Calculated properties

monoclinic HfO2 (space group P2_1/c, #14), N in an interstitial position complexed with Ti replacing Hf (N_i–Ti_Hf), net magnetization 0 μB (q = -1), 1 μB (q = -2), metastable geometry for q = -2; DD-r²SCAN (remark: one charge is never the lowest (negative U); one vibration describes it poorly; such barriers missed their lab check, and real ones can be far lower); ΔEb for electron capture, q = -1 (classical, from potential energy curves along the configuration coordinate) 0.43 eV; electron capture barrier from Marcus theory (initial charge state -1) 0.20 eV
ZrHfO4 (space group Pc, #7), H in an interstitial position complexed with C replacing O (H_i–C_O), O site, CN = 2 Hf + 1 Zr, ⟨d⟩ = 2.11 Å, M = 1 μB (q = 0) and 0 μB (q = -1), metastable geometry for q = -1; r²SCAN (remark: one charge is never the lowest (negative U); the host also self-traps holes; from an extrapolated curve; such barriers missed their lab check, and real ones can be far lower); classical hole-capture energy barrier from the crossing of the configuration-coordinate curves, initial charge -1 0.38 eV
rutile TiO2, Tc replacing Ti (Tc_Ti), μ_tot(q = +1) = 2 μB, μ_tot(q = 0) = 3 μB; r²SCAN (remark: depends on the cell's size; the host also self-traps holes; from an extrapolated curve; such barriers missed their lab check, and real ones can be far lower); classical hole-capture energy barrier from the crossing of the configuration-coordinate curves, initial charge 0 0.04 eV
β-Si3N4, O in an interstitial position complexed with P replacing Si (O_i–P_Si), net magnetization 1 μB (q = -2), 0 μB (q = -3), metastable geometry for q = -2; r²SCAN (remark: it has rearranged away from the named sites; one charge is never the lowest (negative U); such barriers missed their lab check, and real ones can be far lower); ΔEb for electron capture, q = -2 (classical, from potential energy curves along the configuration coordinate) 0.20 eV; electron capture barrier from Marcus theory (initial charge state -2) 0.33 eV; Marcus barrier for valence-band hole capture by the -3 charge state 0.44 eV
antiferrodistortive TiSrO3, Au replacing Ti (Au_Ti), μ_tot(q = -1) = 0 μB, μ_tot(q = -2) = 1 μB; HSE06 (remark: one charge is never the lowest (negative U); depends on the cell's size; may include a distortion of the host itself; such barriers missed their lab check, and real ones can be far lower); ΔEb for electron capture, q = -1 (classical, from potential energy curves along the configuration coordinate) 0.04 eV; electron capture barrier from Marcus theory (initial charge state -1) 0.03 eV; Marcus barrier for valence-band hole capture by the -2 charge state 0.31 eV
GaAs, vacant As site complexed with Si replacing As (Va_As–Si_As), μ_tot(q = 0) = 0 μB, μ_tot(q = -1) = 1 μB; HISS (remark: one charge is never the lowest (negative U); from an extrapolated curve; such barriers missed their lab check, and real ones can be far lower); classical hole-capture energy barrier from the crossing of the configuration-coordinate curves, initial charge -1 1.73 eV
C (space group Fd-3m), O on C's site next to a vacancy of C, net spin 0 μB at charge +2 and 1 μB at charge +1; HSE06 (remark: may be a broken-symmetry spin state; such barriers missed their lab check, and real ones can be far lower); classical hole-capture energy barrier from the crossing of the configuration-coordinate curves, initial charge +1 0.09 eV; Marcus barrier for valence-band hole capture by the +1 charge state 0.08 eV
ZnTe, Sb replacing Zn (Sb_Zn), μ_tot(q = +2) = 1 μB, μ_tot(q = +1) = 0 μB; r²SCAN (remark: one charge would lose its carrier to a band; such barriers missed their lab check, and real ones can be far lower); classical hole-capture energy barrier from the crossing of the configuration-coordinate curves, initial charge +1 0.14 eV; Marcus barrier for valence-band hole capture by the +1 charge state 0.14 eV
monoclinic ZnGaInO4 (space group P2/m, #10), N replacing O complexed with Li replacing Zn (N_O–Li_Zn), ordered cations, at the O site with nearest neighbours 2 Ga + 2 Zn (d_avg = 2.03 Å), spin moment 1 μB in the +1 charge state and 0 μB in the 0 charge state; DD-r²SCAN (remark: one charge is never the lowest (negative U); from an extrapolated curve; such barriers missed their lab check, and real ones can be far lower); classical hole-capture energy barrier from the crossing of the configuration-coordinate curves, initial charge 0 0.13 eV
zinc-blende GaP (space group F-43m), Rh on Ga's site, net spin 0 μB at charge +2 and 1 μB at charge +1; HISS (remark: such barriers missed their lab check, and real ones can be far lower); classical hole-capture energy barrier from the crossing of the configuration-coordinate curves, initial charge +1 0.03 eV; Marcus barrier for valence-band hole capture by the +1 charge state 0.03 eV
monoclinic Ga2O3, H in an interstitial position complexed with S replacing O (H_i–S_O), 3-fold Ga-coordinated O site, mean distance 1.91 Å, total magnetic moment 0 μB for q = +3 and 1 μB for q = +2; HSE06 (remark: a lower electronic state was found; one charge is never the lowest (negative U); the pair isn't bound at some charges; one vibration describes it poorly; from an extrapolated curve; such barriers missed their lab check, and real ones can be far lower); ΔEb for electron capture, q = +3 (classical, from potential energy curves along the configuration coordinate) 0.00 eV; electron capture barrier from Marcus theory (initial charge state +3) 0.01 eV
GaN, Sn replacing Ga complexed with Mn replacing Ga (Sn_Ga–Mn_Ga), μ_tot(q = +2) = 3 μB, μ_tot(q = +1) = 4 μB; r²SCAN (remark: the pair isn't bound at some charges; from an extrapolated curve; such barriers missed their lab check, and real ones can be far lower); ΔEb for electron capture, q = +2 (classical, from potential energy curves along the configuration coordinate) 0.72 eV
hexagonal La2O3, Cr replacing La (Cr_La), μ_tot(q = 0) = 3 μB, μ_tot(q = -1) = 4 μB; DD-r²SCAN (remark: one vibration describes it poorly; from an extrapolated curve; such barriers missed their lab check, and real ones can be far lower); ΔEb for electron capture, q = 0 (classical, from potential energy curves along the configuration coordinate) 0.17 eV
tetragonal HfSiO4 (space group I4_1/amd, #141), N replacing O (N_O), μ_tot(q = +1) = 0 μB, μ_tot(q = 0) = 1 μB; DD-r²SCAN (remark: one charge is never the lowest (negative U); the same atoms are lower as another defect; the spin is unsure; a lower electronic state was found; one vibration describes it poorly; such barriers missed their lab check, and real ones can be far lower); classical hole-capture energy barrier from the crossing of the configuration-coordinate curves, initial charge 0 0.10 eV
rutile SnO₂, Re incorporated on the Sn sublattice, spin state with total moment 1 μB for defect charge +2 and 2 μB for defect charge +1; DD-r²SCAN (remark: such barriers missed their lab check, and real ones can be far lower); ΔEb for electron capture, q = +2 (classical, from potential energy curves along the configuration coordinate) 0.31 eV; electron capture barrier from Marcus theory (initial charge state +2) 0.26 eV; classical hole-capture energy barrier from the crossing of the configuration-coordinate curves, initial charge +1 0.41 eV; Marcus barrier for valence-band hole capture by the +1 charge state 0.41 eV
zinc-blende ZnS, antisite S on the Zn sublattice (S_Zn), μ_tot(q = +2) = 0 μB, μ_tot(q = +1) = 1 μB; HSE06 (remark: the spin is unsure; a lower electronic state was found; such barriers missed their lab check, and real ones can be far lower); classical hole-capture energy barrier from the crossing of the configuration-coordinate curves, initial charge +1 0.09 eV
Si, Ni in an interstitial position complexed with substitutional Ga (Ni_i–Ga_Si), μ_tot(q = 0) = 1 μB, μ_tot(q = -1) = 0 μB; HISS (remark: from an extrapolated curve; such barriers missed their lab check, and real ones can be far lower); classical hole-capture energy barrier from the crossing of the configuration-coordinate curves, initial charge -1 2.13 eV
rhombohedral LaAlO3 (space group R-3c), Ca on La's site, net spin 2 μB at charge +1 and 1 μB at charge 0; HISS (remark: from an extrapolated curve; such barriers missed their lab check, and real ones can be far lower); classical hole-capture energy barrier from the crossing of the configuration-coordinate curves, initial charge 0 0.11 eV; Marcus barrier for valence-band hole capture by the 0 charge state 0.13 eV
α-Al2O3 (space group R-3c, #167), Ta in an interstitial position (Ta_i), net magnetization 2 μB (q = -1), 1 μB (q = -2), metastable geometry for q = -1; HSE06 (remark: one charge is never the lowest (negative U); such barriers missed their lab check, and real ones can be far lower); ΔEb for electron capture, q = -1 (classical, from potential energy curves along the configuration coordinate) 0.20 eV; electron capture barrier from Marcus theory (initial charge state -1) 0.18 eV
4H-SiC (space group P63mc), P on C's site next to interstitial H, on the hexagonal site of C, net spin 0 μB at charge +2 and 1 μB at charge +1, in a metastable form at charge +2; HSE06 (remark: one charge is never the lowest (negative U); the pair isn't bound at some charges; one vibration describes it poorly; from an extrapolated curve; such barriers missed their lab check, and real ones can be far lower); ΔEb for electron capture, q = +2 (classical, from potential energy curves along the configuration coordinate) 0.01 eV; electron capture barrier from Marcus theory (initial charge state +2) 0.00 eV; Marcus barrier for valence-band hole capture by the +1 charge state 0.00 eV
cubic Y2O3 (space group Ia-3, #206), H in an interstitial position (H_i), μ_tot(q = +1) = 0 μB, μ_tot(q = 0) = 1 μB; DD-r²SCAN (remark: one charge is never the lowest (negative U); from an extrapolated curve; such barriers missed their lab check, and real ones can be far lower); ΔEb for electron capture, q = +1 (classical, from potential energy curves along the configuration coordinate) 0.02 eV; electron capture barrier from Marcus theory (initial charge state +1) 0.02 eV
baddeleyite (ZrO2), Ni replacing Zr (Ni_Zr), net magnetization 2 μB (q = +2), 1 μB (q = +1), metastable geometry for q = +1; r²SCAN (remark: the same atoms are lower as another defect; one charge would lose its carrier to a band; the host also self-traps holes; from an extrapolated curve; such barriers missed their lab check, and real ones can be far lower); classical hole-capture energy barrier from the crossing of the configuration-coordinate curves, initial charge +1 0.25 eV; Marcus barrier for valence-band hole capture by the +1 charge state 0.25 eV
ZnO, vacant Zn site complexed with F replacing O (Va_Zn–F_O), μ_tot(q = +1) = 2 μB, μ_tot(q = 0) = 1 μB; r²SCAN (remark: one charge would lose its carrier to a band; depends on the cell's size; from an extrapolated curve; such barriers missed their lab check, and real ones can be far lower); ΔEb for electron capture, q = +1 (classical, from potential energy curves along the configuration coordinate) 1.36 eV
AlAs, vacant As site (Va_As), μ_tot(q = +3) = 0 μB, μ_tot(q = +2) = 1 μB; r²SCAN (remark: one charge is never the lowest (negative U); such barriers missed their lab check, and real ones can be far lower); classical hole-capture energy barrier from the crossing of the configuration-coordinate curves, initial charge +2 0.08 eV; Marcus barrier for valence-band hole capture by the +2 charge state 0.07 eV
MgO, C replacing O (C_O), μ_tot(q = +1) = 3 μB, μ_tot(q = 0) = 2 μB; HSE06 (remark: from an extrapolated curve; such barriers missed their lab check, and real ones can be far lower); ΔEb for electron capture, q = +1 (classical, from potential energy curves along the configuration coordinate) 1.72 eV
α-quartz SiO2 (space group P3_221, #154), vacant O site complexed with C replacing Si (Va_O–C_Si), net magnetization 0 μB (q = 0), 1 μB (q = -1), metastable geometry for q = -1; r²SCAN (remark: one vibration describes it poorly; from an extrapolated curve; such barriers missed their lab check, and real ones can be far lower); ΔEb for electron capture, q = 0 (classical, from potential energy curves along the configuration coordinate) 0.47 eV; electron capture barrier from Marcus theory (initial charge state 0) 0.35 eV; Marcus barrier for valence-band hole capture by the -1 charge state 2.28 eV
AlN, nitrogen–aluminum divacancy (Va_N–Va_Al), μ_tot(q = 0) = 0 μB, μ_tot(q = -1) = 1 μB; HSE06 (remark: a lower electronic state was found; such barriers missed their lab check, and real ones can be far lower); ΔEb for electron capture, q = 0 (classical, from potential energy curves along the configuration coordinate) 0.82 eV; electron capture barrier from Marcus theory (initial charge state 0) 0.66 eV
InP, Ni replacing In (Ni_In), μ_tot(q = 0) = 3 μB, μ_tot(q = -1) = 2 μB; HISS (remark: a lower electronic state was found; a real capture probably passes through an excited state; the carrier changes its orbital on the way; such barriers missed their lab check, and real ones can be far lower); classical hole-capture energy barrier from the crossing of the configuration-coordinate curves, initial charge -1 0.00 eV; Marcus barrier for valence-band hole capture by the -1 charge state 0.00 eV